{"compound": "isolated Mn adatom on Ag(111) under 3% biaxial tensile strain", "method": "r2SCAN+rVV10", "dTS(ad–Ag), shortest, lowest-barrier hop [angstrom]": 2.59, "vertical distance above the clean surface's outermost atom at the saddle of the minimum-barrier hop [angstrom]": 1.95, "Bader charge at the saddle point of the lowest-barrier hop [e]": 0.55, "absolute Hirshfeld spin moment of the adatom at the saddle point of the easiest hop [μB]": 4.97}